## Mo₂N (001) [I4₁/amd] on a CaSnF₆ (112̄0) [R3̄] substrate
r²SCAN+rVV10 results
remark: this method failed a lab check: work of separation
interface separation energy: 1.90 J m-2

## PdAs₂ (110) [Pa3̄] on a CaCrO₄ (101) [I4₁/amd] substrate
r²SCAN+rVV10 results
remark: this method failed a lab check: work of separation
interface separation energy: 0.42 J m-2

## I4/mmm Ca4P2O(110) on P-3m1 SrZn2As2(10-11)
r²SCAN+rVV10 results
interface separation energy: 1.04 J m-2
shortest interatomic distance across the interface: 2.33 Å
interfacial dipole: -1.72 eV

## GeSe (100) [Pnma] on a MgF₂ (100) [P4₂/mnm] substrate
r²SCAN+rVV10 results
interface separation energy: 0.22 J m-2
shortest interatomic distance across the interface: 2.94 Å
interfacial dipole: 0.01 eV

## LiTl (100) [Pm3̄m] on an YSi₂ (001) [I4₁/amd] substrate
r²SCAN+rVV10 results
interface separation energy: 1.23 J m-2
shortest interatomic distance across the interface: 2.41 Å
contact potential across the interface: -1.81 eV

## RuSb₂ (010) [Pnnm] on a Ba₂PdF₆ (100) [Cmce] substrate
r²SCAN+rVV10 results
interface separation energy: 0.36 J m-2
shortest interatomic distance across the interface: 2.12 Å
interfacial dipole: -0.24 eV

## Os (0001)/Mo₂C (111)
r²SCAN+rVV10 results
work of interfacial separation per unit area: 4.20 J m-2
min(W_sep, 2γ_metal): 4.20 J m-2
Young–Dupré contact angle: 81 degrees
vertical distance across the interface: 1.76 Å

## NdTe (100) [Fm3̄m] on a Np (001) [Pnma] substrate
r²SCAN+rVV10 results
interface separation energy: 1.74 J m-2
shortest interatomic distance across the interface: 3.07 Å
contact potential across the interface: -0.60 eV

## BaSe₃ (001) [P4̄2₁m] on an Y₂Ti₂O₇ (100) [Fd3̄m] substrate
r²SCAN+rVV10 results
interface separation energy: 1.00 J m-2
shortest interatomic distance across the interface: 2.60 Å
interfacial dipole: -0.28 eV

## InSe (0001) [R3m] on an YF₃ (101) [Pnma] substrate
r²SCAN+rVV10 results
interface separation energy: 0.26 J m-2
shortest interatomic distance across the interface: 2.91 Å
interfacial dipole: -0.36 eV

## F-43m AgI(110) on P-4m2 HgCdTe2(112) [zincblende (110)], fit 3
r²SCAN+rVV10 results
interface separation work (W_sep): 0.50 J m-2
shortest interatomic distance across the interface: 2.72 Å
interfacial dipole: 0.60 eV

## Mo (110)/baddeleyite-type ZrO₂ (001)
r²SCAN+rVV10 results
remark: this method failed a lab check: a work of adhesion's change between two substrates
work of interfacial separation per unit area: 2.24 J m-2
min(W_sep, 2γ_metal): 2.24 J m-2
Young–Dupré contact angle: 110 degrees

## SrZn₂P₂ (101̄1) [P3̄m1] on a GaN (101̄0) [P6₃mc] substrate
r²SCAN+rVV10 results
interface separation energy: 1.12 J m-2
shortest interatomic distance across the interface: 1.96 Å
interfacial dipole: -0.85 eV

## CoSi (100) [P2₁3] on a Mo₅Si₃ (100) [I4/mcm] substrate
r²SCAN+rVV10 results
interface separation energy: 4.26 J m-2
shortest interatomic distance across the interface: 2.29 Å
contact potential across the interface: 0.28 eV

## Ni(111) on LaScO3(001) (orthorhombic perovskite structure)
r²SCAN+rVV10 results
remark: this method failed a lab check: a work of adhesion's change between two substrates
work of interfacial separation per unit area: 1.65 J m-2
min(W_sep, 2γ_metal): 1.65 J m-2
Young–Dupré contact angle: 109 degrees

## RuB₂ (001) [Pmmn] on an AlN (112̄0) [P6₃mc] substrate
r²SCAN+rVV10 results
remark: this method failed a lab check: work of separation
interface separation energy: 1.99 J m-2